cubic CoGaNi2 in F-43m, cubic
functional: r²SCAN
net magnetic moment: 0.63 μB/atom